Computed values

B1 InP, (001)-oriented surface, 13.8 Å film by DFT-PBE -> mean NN distance 2.729 angstrom, slab thickness between the outermost nuclei 11.12 angstrom, minimum nearest-neighbour distance 2.702 angstrom
Fe4Ni, (100) slab, about 12 Å thick ({211} on the underlying cubic axes), with Ru for the outermost Fe by DFT-PBEsol -> mean NN distance 2.404 angstrom, thickness excluding van der Waals radii 10.48 angstrom, distance from a substituent to the closest unsubstituted atom of the slab 2.421 angstrom
InGaZnO4 [R3m], (11-20) surface, 5.0 Å film by DFT-PBEsol -> mean NN distance 1.936 angstrom, slab thickness between the outermost nuclei 3.550 angstrom, minimum nearest-neighbour distance 1.839 angstrom
tetragonal MnFeAl2Sn2 [P-4m2], (001)-oriented surface, 6.0 Å film by DFT-PBEsol -> mean NN distance 2.579 angstrom, slab thickness between the outermost nuclei 4.022 angstrom, minimum nearest-neighbour distance 2.437 angstrom
Bi2BrI2Cl3, atomically thin sheet by DFT-PBEsol -> mean NN distance 2.814 angstrom, thickness excluding van der Waals radii 3.594 angstrom, unit cell dimension a 7.268 angstrom, cell parameter along the b axis 12.48 angstrom, average distance between I and its 2 nearest neighbours 3.057 angstrom, average distance between Cl and its 2 nearest neighbours 2.734 angstrom
tetragonal HfO2 [P42/nmc], (100)-oriented surface, 7.2 Å film by DFT-PBE -> mean NN distance 2.021 angstrom, slab thickness between the outermost nuclei 5.674 angstrom, minimum nearest-neighbour distance 2.007 angstrom
trigonal InGaAs2 [P3m1], (11-20)-oriented surface, 6.2 Å film by DFT-PBEsol -> mean NN distance 2.486 angstrom, slab thickness between the outermost nuclei 4.753 angstrom, minimum nearest-neighbour distance 2.414 angstrom
cubic AlAs, (110)-oriented surface, 8.1 Å film by DFT-PBE -> mean NN distance 2.458 angstrom, slab thickness between the outermost nuclei 6.571 angstrom, minimum nearest-neighbour distance 2.448 angstrom
cubic CoFe [Pm-3m], (110)-oriented surface, 4.0 Å film by DFT-PBEsol -> mean NN distance 2.332 angstrom, slab thickness between the outermost nuclei 1.977 angstrom, minimum nearest-neighbour distance 2.332 angstrom
TiZn, (110) slab, about 9 Å thick, with Al for the outermost Zn by DFT-PBEsol -> mean NN distance 2.697 angstrom, thickness excluding van der Waals radii 7.338 angstrom, distance from a substituent to the closest unsubstituted atom of the slab 2.729 angstrom
monoclinic Ru2GeSi [P21], (100)-oriented surface, 14.4 Å film by DFT-PBE -> mean NN distance 2.443 angstrom, slab thickness between the outermost nuclei 12.94 angstrom, minimum nearest-neighbour distance 2.398 angstrom
tetragonal ZrSiSe [P4/nmm], (100)-oriented surface, 12.6 Å film by DFT-PBEsol -> mean NN distance 2.643 angstrom, slab thickness between the outermost nuclei 11.13 angstrom, minimum nearest-neighbour distance 2.474 angstrom
AuCuSn2 [P-3m1], (11-20) surface, 4.3 Å film by DFT-PBE -> mean NN distance 2.641 angstrom, slab thickness between the outermost nuclei 2.409 angstrom, minimum nearest-neighbour distance 2.632 angstrom
Co3NiCu [Imm2], (010) surface, 7.1 Å film by DFT-PBE -> mean NN distance 2.419 angstrom, slab thickness between the outermost nuclei 5.435 angstrom, minimum nearest-neighbour distance 2.364 angstrom
orthorhombic TiVO4 [Cmmm], (010)-oriented surface, 6.5 Å film by DFT-PBEsol -> mean NN distance 1.836 angstrom, slab thickness between the outermost nuclei 5.855 angstrom, minimum nearest-neighbour distance 1.767 angstrom
trigonal InGa5N6 [P31m], (10-10)-oriented surface, 4.9 Å film by DFT-PBEsol -> mean NN distance 1.887 angstrom, slab thickness between the outermost nuclei 3.607 angstrom, minimum nearest-neighbour distance 1.836 angstrom
InSb, (110) slab, about 9 Å thick, with P for the outermost Sb by DFT-PBE -> mean NN distance 2.674 angstrom, thickness excluding van der Waals radii 6.846 angstrom, distance from a substituent to the closest unsubstituted atom of the slab 2.579 angstrom
trigonal Nb2CN [P-3m1], (10-10)-oriented surface, 5.2 Å film by DFT-PBEsol -> mean NN distance 2.116 angstrom, slab thickness between the outermost nuclei 3.797 angstrom, minimum nearest-neighbour distance 2.091 angstrom
WMoSi4, (100) film, about 9 Å thick ({110} on the underlying tetragonal axes), with V for the outermost Mo by DFT-PBE -> mean NN distance 2.545 angstrom, thickness excluding van der Waals radii 6.903 angstrom, distance from a substituent to the closest unsubstituted atom of the slab 2.521 angstrom
rhombohedral RuNi [R-3m], (10-10)-oriented surface, 6.1 Å film by DFT-PBE -> mean NN distance 2.505 angstrom, slab thickness between the outermost nuclei 5.080 angstrom, minimum nearest-neighbour distance 2.444 angstrom
trigonal Pb2SSe [P3m1], (11-20)-oriented surface, 10.4 Å film by DFT-PBEsol -> mean NN distance 2.750 angstrom, slab thickness between the outermost nuclei 8.260 angstrom, minimum nearest-neighbour distance 2.605 angstrom
anatase-type SnO2 [I41/amd], (110)-oriented surface, 4.3 Å film by DFT-PBEsol -> mean NN distance 1.981 angstrom, slab thickness between the outermost nuclei 3.110 angstrom, minimum nearest-neighbour distance 1.960 angstrom
marcasite-type CrSb2, (010)-oriented surface, 13.5 Å film by DFT-PBEsol -> mean NN distance 2.676 angstrom, slab thickness between the outermost nuclei 12.58 angstrom, minimum nearest-neighbour distance 2.642 angstrom
TiSi2, (001) slab, about 11 Å thick, with Ta for the outermost Ti by DFT-PBEsol -> mean NN distance 2.540 angstrom, thickness excluding van der Waals radii 8.690 angstrom, distance from a substituent to the closest unsubstituted atom of the slab 2.519 angstrom
rhombohedral Au2In3Sn [R3m], (11-20)-oriented surface, 9.3 Å film by DFT-PBEsol -> mean NN distance 2.813 angstrom, slab thickness between the outermost nuclei 7.245 angstrom, minimum nearest-neighbour distance 2.760 angstrom
GaAlP2 [P3m1], (11-20) surface, 3.9 Å film by DFT-PBE -> mean NN distance 2.306 angstrom, slab thickness between the outermost nuclei 2.295 angstrom, minimum nearest-neighbour distance 2.305 angstrom
monoclinic NiPS3 [C2/m], atomically thin sheet, 1 layer by PBE+D3(BJ) (remark: not the ground state) -> mean NN distance 2.129 angstrom, thickness excluding van der Waals radii 3.050 angstrom, unit cell dimension a 5.773 angstrom
tetragonal LaFeSi [P4/nmm], (101)-oriented surface, 10.5 Å film by DFT-PBEsol (remark: doubtful) -> mean NN distance 2.451 angstrom, slab thickness between the outermost nuclei 9.654 angstrom, minimum nearest-neighbour distance 2.253 angstrom
WNi [P4/mmm], (101) surface, 10.8 Å film by DFT-PBEsol -> mean NN distance 2.579 angstrom, slab thickness between the outermost nuclei 8.528 angstrom, minimum nearest-neighbour distance 2.565 angstrom
Cu2Al3 [P-3m1], (10-10) surface, 3.6 Å film by DFT-PBE -> mean NN distance 2.513 angstrom, slab thickness between the outermost nuclei 2.386 angstrom, minimum nearest-neighbour distance 2.512 angstrom
hexagonal Hf5ZrN6 [P-62m], (10-10)-oriented surface, 4.7 Å film by DFT-PBE -> mean NN distance 2.109 angstrom, slab thickness between the outermost nuclei 2.990 angstrom, minimum nearest-neighbour distance 2.050 angstrom
rhombohedral ZnSiSb2 [R3m], (11-20)-oriented surface, 8.5 Å film by DFT-PBEsol -> mean NN distance 2.553 angstrom, slab thickness between the outermost nuclei 7.531 angstrom, minimum nearest-neighbour distance 2.482 angstrom